DFT results

TaVSi4 (P2), +2% biaxial strain in the (001) plane by PET-MAD-S 1.6 (machine-learned potential) => mean atomic volume 13.8 Å³/atom
H4CoO2BrCl (Cm), in the ferromagnetic phase by TPSS => mean atomic volume 14.5 Å³/atom